Calculated properties

DFT (r2SCAN) predicts that HfSn(BO₃)₂ (R-3) has a mean Bader effective charge QB of Hf of 2.80 e, a mean Bader effective charge QB of Sn of 1.55 e, a mean Bader effective charge QB of B of 2.42 e and a mean Bader effective charge QB of O of -1.53 e.